DFT results

Within DFT (PBEsol), Zr2MoB6 (P6/mmm) is found to have an E_f of -0.82 eV atom⁻¹.